Calculated properties

At the rev-vdW-DF2 level, an ordered monolayer of the amine C10H6F17N (R-NH2 → RNH2*, R = 1H,1H,2H,2H-perfluorodecyl) on bare (110)-oriented tantalum surface (coverage 2.61 molecules nm⁻², 1 per surface cell) (remark: not checked against measurements) shows a monolayer formation energy per molecule from the uncoated substrate and the vapor (negative values favorable) of -1.77 eV, an area-normalized reaction energy with respect to the uncoated substrate and the vapor (negative values favorable) of -4.6 eV/nm² and a bare-substrate work function of 5.06 eV. At the r2SCAN level, a Ga atom (neighbours O at 1.82, 1.84 and 1.85 Å; H at 1.62 Å; nearest metal Ga at 3.11 Å; 1.62 Å from the defect) at an O vacancy holding one H (charge -1; as H on metal; the missing O was bonded to 3 Ga; nearest metals Ga at 1.8 Å, Ga at 1.8 Å, Ga at 2.5 Å, Ga at 3.4 Å and Ga at 3.7 Å) in amorphous Ga-Zn oxide (Ga:Zn = 5:1) (remark: such values missed their lab check; a learned potential made the glass; metals trap two of the electrons) shows a C_Q (e²qQ/h) of ⁷¹Ga of -12.3 MHz and an EFG tensor asymmetry of 0.41. At the DD-r2SCAN level, a defect pair of an interstitial O atom and a Si monovacancy in zinc-blende SiGe (alloy with ordered site occupancy, spin-only moment 1 μ_B at charge state -1, 0 μ_B at charge state -2) (remark: the same atoms are lower as another defect) shows a mass-weighted displacement ΔQ between charge states -1 and -2 of 2.33 amu^½ Å and a maximum ionic displacement between the -1 and -2 charge states of 0.13 Å. According to r2SCAN+rVV10, the band of the Hf-O stretch of O bonded to three Hf and Si (one mode per cell) at the reacting site after the step O-H* + SiCl4 → O-SiCl3* + HCl on hydroxylated ($\bar{1}$11) face of monoclinic-phase HfO$_{2}$ with singly coordinated OH at 2.3 nm⁻² and bridging OH at 2.3 nm⁻² (1.3 nm² supercell) (remark: the product may have lower forms; less sure, as it couples to atoms that were held) has a relative contribution of the named vibration to the band of 44 %. According to r2SCAN, a substitutional Sb impurity in wolfram (Im$\bar{3}$m, #229) has a Bader charge on Sb of -0.36 e, a Sb site moment, m(Sb) of 0 μB and a shortest antimony-tungsten distance of 2.80 Å. At the LAK on r2SCAN geometries level, a Zn atom (bonded to 4 O; 3.24 Å from the defect) at an O vacancy holding two H (charge 0; as two H on metals; the missing O was bonded to 2 In and 2 Zn; nearest metals Zn at 2.1 Å, In at 2.3 Å, In at 2.5 Å, In at 3.0 Å and Zn at 3.3 Å) in indium zinc oxide (amorphous, 2 In per 1 Zn) (remark: such values missed their lab check; a learned potential made the glass; includes a lasting rearrangement of the glass; the sign means little, as η is near 1) shows a ⁶⁷Zn quadrupolar coupling constant C_Q of 9.2 MHz. According to DD-r2SCAN + one-dimensional multiphonon theory with HSE06 coupling, a defect pair of a Si-on-C antisite and Mg substituting for Si in 4H-carborundum (on the quasi-cubic site of C and the quasi-cubic site of Si, net spin 0 μB at charge 0 and 1 μB at charge -1) (remark: other routes probably dominate; such values missed their lab check badly, and real capture can be far faster) has a direct multiphonon hole capture cross-section at room temperature, charge state -1 of 1e-21 cm². According to RPBE//r2SCAN+rVV10, the etch step (*Ge)2GeCl2 + H2O(g) → (*Ge)GeCl2(OH) + *GeH (H2O breaking the Ge-Ge back bond; once the site has reacted with 1 Cl2) on Cl/Ge(100)-(2×1) with Cl-Ge-Ge-Cl dimers (1.28 nm² supercell) (remark: r2SCAN+rVV10 missed its lab check on barriers; a higher saddle may lie on the way; includes the strain of a crowded layer; the saddle covers only a later part of the step) has an energy barrier from the adsorbed reactants to the transition state of 0.44 eV, a relative TS energy (separated reactants = 0) of 0.69 eV and an overall reaction barrier, taken as the greatest climb from any state to one after it of 0.69 eV.